{"formula": "Ti-Nb-Cu compound TiNb10Cu", "sg": "P4mm, #99", "xc": "linear response in r2SCAN", "electron-phonon coupling parameter λel-ph": 1.46}
{"formula": "ruthenium rhodium arsenide (RuRhAs2)", "sg": "P2_1/m, #11", "xc": "linear response in r2SCAN", "electron-phonon coupling parameter λel-ph": 0.51}
{"formula": "barium palladium silicide (BaPdSi3)", "sg": "I4mm, #107", "xc": "linear response in PBEsol", "electron-phonon coupling parameter λel-ph": 0.48}
{"formula": "lithium palladium antimonide (Li2PdSb)", "sg": "F-43m, #216", "xc": "linear response in r2SCAN", "electron-phonon coupling parameter λel-ph": 0.44}
{"formula": "CaTiPd2", "sg": "P4/mmm", "xc": "linear response in r2SCAN", "electron-phonon coupling parameter λel-ph": 0.31}
{"formula": "La-Rh-Ir-Ga compound LaRhIr2Ga2", "sg": "Cmmm, #65", "xc": "linear response in PBEsol", "electron-phonon coupling parameter λel-ph": 0.86}
{"formula": "Ru2BeAl", "sg": "Fm-3m", "xc": "linear response in PBEsol", "electron-phonon coupling parameter λel-ph": 1.19}
{"formula": "yttrium gallium aluminum silicide (Y5GaAl2Si7)", "sg": "P-6m2, #187", "xc": "linear response in r2SCAN", "electron-phonon coupling parameter λel-ph": 0.71}
{"formula": "AlNTi2 MAX phase", "xc": "linear response in PBEsol", "electron-phonon coupling parameter λel-ph": 0.27}
{"formula": "ThCr2Si2-type As2BaRu2", "xc": "linear response in PBEsol", "electron-phonon coupling parameter λel-ph": 0.21}
{"formula": "Lu-Mg-In compound LuMgIn2", "sg": "Cmcm, #63", "xc": "linear response in PBEsol", "electron-phonon coupling parameter λel-ph": 0.36}
{"formula": "LaOs2Ge2", "sg": "I4/mmm", "xc": "linear response in PBEsol", "electron-phonon coupling parameter λel-ph": 0.36}
{"formula": "zirconium titanium molybdenum germanide (Zr2TiMoGe2)", "sg": "Immm, #71", "xc": "linear response in PBEsol", "electron-phonon coupling parameter λel-ph": 0.30}
{"formula": "Zr-Nb-Ga compound Zr3NbGa2", "sg": "P-3m1, #164", "xc": "linear response in r2SCAN", "electron-phonon coupling parameter λel-ph": 0.68}
{"formula": "yttrium aluminum germanide (YAlGe)", "sg": "Cmcm, #63", "xc": "linear response in r2SCAN", "electron-phonon coupling parameter λel-ph": 0.29}
{"formula": "Ba2RhH4", "sg": "I4/mmm", "xc": "linear response in PBEsol", "electron-phonon coupling parameter λel-ph": 0.24}